{"formula": "Zn4SeS3", "sg": "P-43m", "case": "B(Se) center, ordered alloy", "xc": "r2SCAN with HSE06 band edges", "remark": "the host's gap may be too narrow", "transition level (3+/+) above Ev [eV]": 1.03, "transition level (3+/+) below Ec [eV]": 2.00, "double acceptor level (-/2-) above Ev [eV]": 2.32, "double acceptor level (-/2-) below Ec [eV]": 0.71}
{"formula": "ZrSiO4", "sg": "I41/amd", "case": "La on Zr's site next to Y on Zr's site, in its lowest form at each charge", "xc": "HSEsol", "remark": "not checked against measurements", "donor level (+/0) above Ev [eV]": 0.22, "∂(ε(+1/0) − E_VBM)/∂P [meV/GPa]": -3, "d[EC − ε(+1/0)]/dP [meV/GPa]": 29}
{"formula": "monoclinic ZrO2", "sg": "P21/c", "case": "Au on Zr's site, net spin 1 μB at charge -2 and 0 μB at charge -3, in a metastable form at charge -3", "xc": "DD-r2SCAN", "triple acceptor level (2-/3-) above Ev [eV]": 4.09, "triple acceptor level (2-/3-) below Ec [eV]": 1.92}
{"formula": "diamond cubic Si", "sg": "Fd-3m", "case": "Sb on Si's site next to Se on Si's site, in its lowest form at each charge", "xc": "HSE06", "remark": "the pair may not be bound", "double donor level (2+/+) above Ev [eV]": 0.01, "∂(ε(+2/+1) − E_VBM)/∂P [meV/GPa]": -16, "d[EC − ε(+2/+1)]/dP [meV/GPa]": -2}